Simulation summary

* the second intermediate in the aqueous cleavage of the Si-Si bond of Si(OH)3-SiH3 (a cluster model of silicon) by water, 1 further explicit water, in pure water, associative path; at this point: with the bond broken and a new group on the center: B3LYP-D4/C-PCM Si(central)–Si(leaving) bond length 4.228 angstrom